Calculated properties

compound	system	theory	remark	ε_∞,⊥	ε_∞ parallel to c
wurtzite-type GaN with scandium substituted on 25% of the cation sites	(0001) layer biaxially strained by -2%, one Ga₃₆Sc₁₂N₄₈ quasirandom cell, no configurational averaging	r²SCAN	the same calculation in r2SCAN+rVV10 missed its lab check	5.58	5.81
yttrium-doped wurtzite Zn₀.₆₇Mg₀.₃₃O (8.33% of the cation sites) with 4.17% compensating cation vacancies	σ = 0, single SQS configuration, Zn₂₆Mg₁₆Y₄O₄₈	r²SCAN	the same calculation in r2SCAN+rVV10 missed its lab check	3.58	3.66
wurtzite AlN with Zn on 25% of the cation sites and Ti on 25% of the cation sites	stress-free, one quasi-random Al24Zn12Ti12N48 cell	GGA-PBEsol	the same calculation in r2SCAN+rVV10 missed its lab check	6.40	6.78
wurtzite GaN co-doped with Ca (8.33% of cation sites) and Si (8.33% of cation sites)	(0001) layer biaxially strained by -2%, one Ga₄₀Ca₄Si₄N₄₈ quasirandom cell, no configurational averaging	r²SCAN	the same calculation in r2SCAN+rVV10 missed its lab check	5.25	5.55
germanium-doped wurtzite Al₀.₆₇Sc₀.₃₃N (18.8% of the cation sites) with 6.25% compensating cation vacancies	σ = 0, single SQS configuration, Al₂₀Sc₁₆Ge₉N₄₈	HSE	the same calculation in r2SCAN+rVV10 missed its lab check	4.96	5.10
wurtzite AlN co-doped with Be on 4.17% of cation sites and O on 4.17% of anion sites	σ = 0, single SQS configuration, Al₄₆Be₂N₄₆O₂	r2SCAN+rVV10	this method missed its lab check	4.13	4.32
wurtzite-type AlN with lutetium substituted on 33.3% of the cation sites	(0001) layer biaxially strained by -1%, one Al₃₂Lu₁₆N₄₈ quasirandom cell, no configurational averaging	GGA-PBEsol	the same calculation in r2SCAN+rVV10 missed its lab check	5.48	5.68
wurtzite GaN co-doped with Li (4.17% of cation sites) and Nb (4.17% of cation sites)	σ = 0, single SQS configuration, Ga₄₄Li₂Nb₂N₄₈	HSE	the same calculation in r2SCAN+rVV10 missed its lab check	5.23	5.40
hafnium-doped wurtzite Al₀.₇₅Sc₀.₂₅N (6.25% of the cation sites) with 2.08% compensating cation vacancies	(0001) layer biaxially strained by -2%, one Al₃₂Sc₁₂Hf₃N₄₈ quasirandom cell, no configurational averaging	GGA-PBEsol	the same calculation in r2SCAN+rVV10 missed its lab check	5.41	5.75
yttrium-doped wurtzite ZnO (8.33% of the cation sites) with 4.17% compensating cation vacancies	σ = 0, single SQS configuration, Zn₄₂Y₄O₄₈	GGA-PBEsol	the same calculation in r2SCAN+rVV10 missed its lab check	4.86	4.93
Sc-doped wurtzite AlN (33.3% of cations replaced), dopants in full columns along [0001]	fully relaxed Al₃₂Sc₁₆N₄₈ supercell	HSE	the same calculation in r2SCAN+rVV10 missed its lab check	4.75	4.92
O-doped wurtzite Al₀.₇₅Sc₀.₂₅N with O on 6.25% of anion sites and charge-compensating vacancies on 2.08% of cation sites	(0001) layer biaxially strained by 0%, one Al₃₅Sc₁₂N₄₅O₃ quasirandom cell, no configurational averaging	r²SCAN	the same calculation in r2SCAN+rVV10 missed its lab check	4.64	4.80
wurtzite-type AlN with gadolinium substituted on 8.33% of the cation sites	(0001) layer biaxially strained by -2%, one Al₄₄Gd₄N₄₈ quasirandom cell, no configurational averaging	GGA-PBEsol	the same calculation in r2SCAN+rVV10 missed its lab check	4.90	5.12
yttrium-doped wurtzite Zn₀.₆₇Mg₀.₃₃O (12.5% of the cation sites) with 6.25% compensating cation vacancies	σ = 0, single SQS configuration, Zn₂₃Mg₁₆Y₆O₄₈	LDA	the same calculation in r2SCAN+rVV10 missed its lab check	3.88	3.93
wurtzite Al₀.₇₅Sc₀.₂₅N co-doped with Hf on 2.08% of cation sites and C on 2.08% of anion sites	σ = 0, single SQS configuration, Al₃₅Sc₁₂HfCN₄₇	GGA-PBEsol	the same calculation in r2SCAN+rVV10 missed its lab check	5.33	5.68
wurtzite Al₀.₆₇Sc₀.₃₃N co-doped with Mg (8.33% of cation sites) and Ti (8.33% of cation sites)	σ = 0, single SQS configuration, Al₂₄Sc₁₆Ti₄Mg₄N₄₈	HSE	the same calculation in r2SCAN+rVV10 missed its lab check	5.01	5.34
wurtzite-type AlN with scandium substituted on 16.7% of the cation sites	σ = 0, single SQS configuration, Al₄₀Sc₈N₄₈	HSE	the same calculation in r2SCAN+rVV10 missed its lab check	4.44	4.64
wurtzite Al0.67Sc0.33N with Be on 6.25% of the cation sites and compensating vacancies on 2.08% of the N sites	stress-free, one quasi-random Al29Sc16Be3N47 cell	r²SCAN	the same calculation in r2SCAN+rVV10 missed its lab check	4.99	5.24
wurtzite GaN co-doped with Ca (25% of cation sites) and Si (25% of cation sites)	σ = 0, single SQS configuration, Ga₂₄Ca₁₂Si₁₂N₄₈	LDA	the same calculation in r2SCAN+rVV10 missed its lab check	5.62	5.65
wurtzite AlN co-doped with Li (12.5% of cation sites) and Hf (25% of cation sites)	σ = 0, single SQS configuration, Al₃₀Hf₁₂Li₆N₄₈	GGA-PBEsol	the same calculation in r2SCAN+rVV10 missed its lab check	5.48	5.93
zirconium-doped wurtzite AlN (6.25% of the cation sites) with 2.08% compensating cation vacancies	(0001) layer biaxially strained by 0%, one Al₄₄Zr₃N₄₈ quasirandom cell, no configurational averaging	r²SCAN	the same calculation in r2SCAN+rVV10 missed its lab check	4.43	4.65
wurtzite AlN co-doped with B (12.5% of cation sites) and Gd (12.5% of cation sites)	σ = 0, single SQS configuration, Al₃₆B₆Gd₆N₄₈	LDA	the same calculation in r2SCAN+rVV10 missed its lab check	5.22	5.31
wurtzite-type Al₀.₈₃Sc₀.₁₇N with yttrium substituted on 12.5% of the cation sites	σ = 0, single SQS configuration, Al₃₄Sc₈Y₆N₄₈	r²SCAN	the same calculation in r2SCAN+rVV10 missed its lab check	4.93	5.14
wurtzite AlN with Ti on 2.08% of the cation sites and C on 2.08% of the anion sites	stress-free, one quasi-random Al47TiCN47 cell	r²SCAN	the same calculation in r2SCAN+rVV10 missed its lab check	4.28	4.55
wurtzite-type Al₀.₆₇Sc₀.₃₃N with gallium substituted on 16.7% of the cation sites	(0001) layer biaxially strained by +3%, one Al₂₄Sc₁₆Ga₈N₄₈ quasirandom cell, no configurational averaging	r²SCAN	the same calculation in r2SCAN+rVV10 missed its lab check	5.24	5.51
wurtzite-type Al₀.₆₇Sc₀.₃₃N with boron substituted on 8.33% of the cation sites	(0001) layer biaxially strained by -1%, one Al₂₈Sc₁₆B₄N₄₈ quasirandom cell, no configurational averaging	GGA-PBEsol	the same calculation in r2SCAN+rVV10 missed its lab check	5.57	5.86
wurtzite Al0.67Sc0.33N with Y on 8.33% of the cation sites	(0001) film at -2% biaxial strain, one quasi-random Al28Sc16Y4N48 cell	r2SCAN+rVV10	this method missed its lab check	5.21	5.35
wurtzite-type AlN with erbium substituted on 4.17% of the cation sites	σ = 0, single SQS configuration, Al₄₆Er₂N₄₈	LDA	the same calculation in r2SCAN+rVV10 missed its lab check	4.60	4.81
wurtzite-type GaN with lanthanum substituted on 33.3% of the cation sites	(0001) layer biaxially strained by +3%, one Ga₃₂La₁₆N₄₈ quasirandom cell, no configurational averaging	r²SCAN	the same calculation in r2SCAN+rVV10 missed its lab check	6.94	6.73
wurtzite AlN co-doped with Ga (16.7% of cation sites) and La (16.7% of cation sites)	σ = 0, single SQS configuration, Al₃₂Ga₈La₈N₄₈	LDA	the same calculation in r2SCAN+rVV10 missed its lab check	5.83	5.88
wurtzite AlN co-doped with Mg (8.33% of cation sites) and Zr (8.33% of cation sites)	(0001) layer biaxially strained by 0%, one Al₄₀Mg₄Zr₄N₄₈ quasirandom cell, no configurational averaging	GGA-PBEsol	the same calculation in r2SCAN+rVV10 missed its lab check	4.98	5.28
wurtzite-type ZnO with beryllium substituted on 41.7% of the cation sites	σ = 0, single SQS configuration, Zn₂₈Be₂₀O₄₈	HSE	the same calculation in r2SCAN+rVV10 missed its lab check	3.42	3.50